DFT results

MACE-MPA-0 (machine-learned potential) run on CdBAsO5 (P3_121, #152) (remark: without LO-TO splitting) finished: highest optical phonon frequency at Γ = 1087 cm-1